{"compound": "Tl2CdGeS4", "space_group": "I-42m", "method": "DFT (r2SCAN)", "atomic volume [A^3/atom]": 25.2}
{"compound": "RePd2PtO6", "space_group": "Cmmm", "method": "hybrid DFT (HSE06)", "remark": "doubtful: it relaxed to a cell whose proportions differ from the given one's by over 8%", "computed band gap [eV]": 0.00}
{"compound": "Ti6O", "space_group": "P-31m", "system": "+1% uniaxial strain along [11-20]", "method": "hybrid DFT (HSE06)", "lowest ω_opt(Γ) (< 0 if imaginary) [1/cm]": 173.4}
{"compound": "Y2LiSn", "space_group": "P4/mmm", "method": "hybrid DFT (HSE06)", "ΔEf [eV/atom]": -0.52}
{"compound": "KBiO2", "space_group": "C2/c", "system": "+1% biaxial strain in the (010) plane", "method": "hybrid DFT (HSE06)", "computed minimum direct band gap [eV]": 2.702}
{"compound": "PtFe3", "space_group": "R-3m", "method": "hybrid DFT (HSE06)", "computed band gap [eV]": 0.00}
{"compound": "zinc-blende cupric oxide", "system": "-2.4% uniaxial strain along [110]", "method": "DFT (PBEsol)", "lowest ω_opt(Γ) (< 0 if imaginary) [1/cm]": 324.8}
{"compound": "Li4OI2", "space_group": "I4/mmm", "system": "on the lattice of Li4OBr2", "method": "DFT-LDA", "lowest ω_opt(Γ) (< 0 if imaginary) [1/cm]": 91.92, "mean electronic dielectric constant ε∞": 4.980, "long-wavelength index of refraction (isotropic average)": 2.232, "ne − no": -0.001}